Calculated properties

HSE gives a bismuth substitutional on titanium in rutile TiO2 (P42/mnm) a r_min(Bi–O), charge state q = +1 of 2.06 Å, an off-center displacement of Bi (charge state +1) of 0.00 Å, a r_min(Bi–O), charge state q = -1 of 2.20 Å and an off-center displacement of Bi (charge state -1) of 0.01 Å.
r2SCAN molecular dynamics gives one impact of a neutral 5 eV H atom on bare (110) face of Mo (incident along the normal, aimed at a point 0.1 Å from the highest Mo atom, on a line that passes 0.10 Å from Mo at the top and 1.47 Å from Mo 2.1 Å below the top, slab at 0 K, depths below the host's highest atom, negative above it) (remark: one trajectory, not a mean; leaves out the loss to the electrons, which may be larger) an instantaneous penetration depth of the projectile at 0.3 fs of -2.81 Å, an instantaneous penetration depth of the projectile at 2.1 fs of -2.18 Å, an instantaneous penetration depth of the projectile at 3.8 fs of -1.54 Å, an instantaneous penetration depth of the projectile at 5.9 fs of -1.06 Å, an instantaneous penetration depth of the projectile at 6.8 fs of -1.22 Å and an instantaneous penetration depth of the projectile at 8.7 fs of -1.85 Å.
r2SCAN ΔSCF on r2SCAN+rVV10 geometries gives a surface Ir atom (bonded to 9 Ir, and to Cl of the adsorbate; 1.2 Å below the adsorbate-free surface's top heavy atom) beside adsorbed atomic Cl on (2×2)-O_fcc/Ir(111) at θ_O = 0.25 (coverage 0.98 per nm²) an Ir 4f7/2 core-electron binding energy (CEBE) from EF on a scale anchored to one measured line of 60.57 eV, an Ir 4f7/2 relative binding energy (substrate line set to zero) of -0.24 eV, an Ir 4f7/2 initial-state shift vs. the substrate line of -0.29 eV and an Ir 4f7/2 final-state shift vs. the substrate line of 0.05 eV.
rev-vdW-DF2 predicts that an adlayer of Cp on Al/Co-terminated CoAl(110) (0.91 nm² cell) (remark: at best metastable in rev-vdW-DF2; a forced packing, past saturation) has a Φ(θ = 5.5 nm⁻²) of 4.06 eV and a mean net charge per adsorbate from Bader analysis, coverage 5.5 per nm² of -0.57 e.
ωB97M-V/SMD//B3LYP-D4 with no outer waters predicts that the water-solvated dianion S2O3²⁻ (singlet; ligand, in any protonation state: thiosulfate) has a most negative donor atom charge (IAO) of -1.11 e.
r2SCAN + dilute-defect thermodynamics predicts that a titanium-on-silicon antisite in orthorhombic TiSi2 (titanium silicide) (Cmcm) (the 4c Si site whose nearest neighbor is Si at 2.38 Å) (remark: not checked against measurements) has an effective E_f of the defect in stoichiometric material at low T of 2.33 eV.
rev-vdW-DF2 gives monoclinic intermetallic Rh4Al13 (C2/m) a ΔEf of -0.60 eV per atom.
r2SCAN+rVV10 predicts that zinc blende Al0.83Sc0.17N doped with 2.08% Lu on the cation sites (stress-free, one quasi-random Al39Sc8LuN48 cell) has an effective coordination number of N of 3.9 and a mean bond length at N sites of 1.923 Å.
r2SCAN+rVV10 gives a substrate-free HfO2 film with a thickness of 8 cation layers, cut parallel to the (011) plane of the polar Pca21 crystal (polar axis c, with 1 × (O replaced by N on the positive face and O replaced by F on the negative face) per 37 Å² cell) (remark: not checked against measurements) an average M–O_2c bond length on the positive polar face of 1.99 Å, an average q_Bader of O bound to 2 cations (P+ face) of -1.28 e, an average M–O_3c bond length on the positive polar face of 2.12 Å and an average q_Bader of O bound to 3 cations (P+ face) of -1.32 e.
dielectric-dependent range-separated hybrid r2SCAN gives bromine atom replacing sulfur in a free-standing GaS monolayer (remark: such values missed their lab check) a charge-state transition level (+/0) referenced to the VBM of 2.70 eV, a charge-state transition level (+/0) under the CBM of 1.59 eV, a CTL (+1/0) w.r.t. vacuum of -4.63 eV, a charge-state transition level (0/-) referenced to the VBM of 3.03 eV, a charge-state transition level (0/-) under the CBM of 1.27 eV and a CTL (0/-1) w.r.t. vacuum of -4.31 eV.
ωB97X-D3(BJ) predicts that the transition state of the gas-phase silylation Ti(N(CH3)2)2Cl2 + SiH4 → Ti(N(CH3)2)2(SiH3)Cl + HCl (singlet path) has an incipient H–Cl bond distance of 1.41 Å and a Mayer bond order of the forming H-Cl bond of 0.61.
rev-vdW-DF2//r2SCAN+rVV10 predicts that tris(acetylacetonato)iridium adsorbed on a full inhibitor layer of (dimethylamino)trimethylsilane (bound by SiMe3(NMe2) + H* → SiC3H9* + C2H7N; 2.8 per nm²), less one molecule per cell, on a-SiO2 with a surface OH coverage of 4.1 per nm² (1.45 nm² cell) (remark: not checked against measurements; one patch of a glass that a learned potential made; the slab has a lower form) has a non-dissociative adsorption energy (negative if bound) of -0.69 eV.